Simulation summary

At the r2SCAN level, N2TeZr2 in P6_3/mmc shows a cell length a of 3.705 angstrom and a unit-cell parameter c of 14.09 angstrom. According to PET-OMat-S (machine-learned potential), the neutral H_i defect in tin silicide (SnSi6) in C2/m (42-atom cell, Si-rich) has a formation energy E_f of 1.3 eV.